Simulation summary

r²SCAN run on amorphous InGaZnO4, O atom (bonded to 1 In and 3 Zn; 3.72 Å from the defect) at interstitial H (charge -1; as a hydroxyl; nearest metals Zn at 2.3 Å, Zn at 2.5 Å, Ga at 2.6 Å, Zn at 2.6 Å and Ga at 2.7 Å) (remark: such values missed their lab check; a learned potential made the glass; metals trap two of the electrons, and in HSE06 such forms are almost never as stable as charge +1; the sign means little, as η is near 1) finished: ¹⁷O NMR quadrupolar coupling parameter C_Q = -3.30 MHz, asymmetry ηQ of the quadrupole coupling tensor = 0.90